Computed values

short-circuited Mo(110)/Hf$_{0.5}$Zr$_{0.5}$O$_2$(001)/Mo(110) capacitor with a polar Pca2_1 film, 8 cation planes thick, ordered alloy, bcc Mo strained to the oxide's in-plane lattice, abrupt single-domain model, P relative to fluorite (cubic), top Mo electrode with its interface plane replaced by Ti, P away from the top interface by PBEsol with a finer k-mesh on r²SCAN+rVV10 geometries (remark: the same calculation in HSE06 missed its lab check) -> electron injection barrier at the electrode from which the polarization points away 0.89 eV, n-type Schottky barrier with polarisation pointing towards the interface 1.41 eV, hole barrier Φ$_h$ at the interface with negative bound polarization charge 3.16 eV, hole barrier height for polarization directed toward the interface 2.64 eV
short-circuited Ru(0001)/Hf$_{0.5}$Zr$_{0.5}$O$_2$(111)/Ru(0001) capacitor with a polar Pca2_1 film, 6 cation planes thick, ordered alloy, hcp Ru strained to fit the film, abrupt single-domain model, polarization counted from cubic fluorite, with Sc in place of all the outermost cations and 1/2 O removed for each outermost cation at its top interface, polarized toward the top interface by LDA on r²SCAN+rVV10 geometries (remark: the same calculation in HSE06 missed its lab check) -> electron injection barrier at the electrode from which the polarization points away 1.49 eV, n-type Schottky barrier with polarisation pointing towards the interface 1.78 eV, hole barrier Φ$_h$ at the interface with negative bound polarization charge 2.45 eV, hole barrier height for polarization directed toward the interface 2.16 eV